Calculated properties

triclinic C16H22Br6F2As2Sn [P-1] by DD-PBE0 => computed energy band gap 3.66 eV
orthorhombic Ca3LaS4 [Cmmm] by r²SCAN => density 3.385 g cm⁻³, average distance from each atom to its closest neighbor 2.856 Å, unit-cell edge length a 8.150 Å, unit cell dimension b 11.51 Å, c-axis lattice parameter 4.052 Å, mean bond length between the S site and its 6 nearest neighbours 2.875 Å
orthorhombic Fe13Ni [Amm2], under biaxial strain of +1.5% in the (100) plane, other dimensions fixed by PBEsol (remark: doubtful) => density of states within about 0.4 eV of the Fermi energy 1.207 states/eV per atom, spin polarization near EF 4.74 %, highest spin magnetic moment among all atomic sites 1.768 Bohr magnetons, energy difference ΔE with respect to the unstrained lattice 9.115 meV/atom, average in-plane normal stress (+ tensile, − compressive) 9.144 GPa
rhombohedral ZrSiC2 [R3m] by SevenNet-0 (machine-learned potential) => B0 183 GPa